1. TiNb2Si2C5 (space group R3m): HSE calculated energy gap 0.00 eV